First-principles data

HSE06@PBE gives Al4SbAs3 (space group P-43m) a computed energy gap of 1.34 eV.
DFT (PBEsol) predicts that TiSi2 (space group I4/mmm) has a theoretical density of 4.130 g/cm^3, an average nearest-neighbor distance of 2.615 Å, an a of 3.176 Å, a c-axis length of 8.296 Å and an average distance from the Si site to its 12 nearest neighbors of 2.745 Å. In experiments on TiSi2 (Fddd), the density is 4.043 g/cm³.
DFT (PBE) predicts that AlInPAs (space group R3m) (-0.8% isotropic strain within the (11-20) plane) has a hole eff. mass (directional harmonic avg.) of 0.185 m0, a strain-induced change in total energy of 1.320 meV atom⁻¹ and an average in-plane stress (tensile positive) of -1.056 GPa.
PET-MAD-S 1.6 (machine-learned potential) predicts that In2Ga3AlN6 (space group P3m1) has a formation energy of -0.57 eV per atom.
DFT (PBE) gives Ba2ZrTiO6 (space group P4mm) (remark: doubtful: it includes the strain energy of another functional's geometry) an E − E(P4/mmm) of 0.47 meV atom⁻¹.
DFT (r2SCAN) gives Y2CoCrO6 (space group P2_1/c) a computed gap between occupied and unoccupied bands at the sampled k-points (may overestimate the band gap, reported as 0 below 0.1 eV) of 0.21 eV.
SevenNet-0 (machine-learned potential) gives YMn2O4 (space group C2/c) (remark: not the ground state) an average volume per atom of 13.4 A^3/atom.
DFT (PBEsol) predicts that GaAl2As2Bi (space group P3m1) (on the lattice of GaAl2As2Sb) has a C33 of 128.6 GPa, a C44 of 26.77 GPa, a ν_VRH of 0.300, an aggregate compressional wave velocity VP of 4.463 km/s, a transverse sound velocity vt of the polycrystalline aggregate of 2.384 km/s and a Debye characteristic temperature from elastic data of 271.7 K.
GW (G0W0 from PBE) predicts that InAlO3 (space group R32) has a computed energy gap of 4.26 eV.
DFT (PBEsol) predicts that In3Al2P3As2 (space group Imm2) (in the Ga3Al2P3As2 lattice) has a computed energy gap of 1.07 eV.
DFT (r2SCAN) predicts that TaVMoO8 (space group P1) (P1 order with 80% unlike pairs) has a theoretical density of 5.162 g/cm^3, an average nearest-neighbor distance of 1.766 Å, an a of 5.413 Å, a lattice constant b of 5.414 Å and a c-axis length of 10.20 Å.
hybrid DFT (HSE06) gives a two-dimensional (2D) nanosheet of InOCl (ε_biax = -1.2% in plane) an electron affinity of 4.61 eV.
SevenNet-0 (machine-learned potential) predicts that Cu2GaAlO4 (space group Pc) has an isotropic shear modulus μ (Hill approximation) of 29.24 GPa and an isotropic Young's modulus in the Voigt–Reuss–Hill (VRH) scheme of 79.84 GPa.
PBE+D3(BJ) predicts that W3MoS8 (space group P-6m2) (uniaxial strain ∥ [1-100]: +1%, transverse dimensions constant) has an average nearest-neighbor distance of 2.407 Å, a distance from sulfur to the closest atom in its first coordination shell of 2.402 Å and a longest S bond length in the first coordination shell of 2.415 Å.
revTPSS gives Au3Ag3Sn2 (space group P-6m2) a computed energy gap of 0.00 eV.
optB88-vdW gives ZrSSe (space group P3m1) an isotropic shear modulus μ (Hill approximation) of 25.05 GPa, an isotropic Young's modulus in the Voigt–Reuss–Hill (VRH) scheme of 61.53 GPa, a C11 of 124.7 GPa, a C12 of 26.65 GPa and a C13 of 10.97 GPa.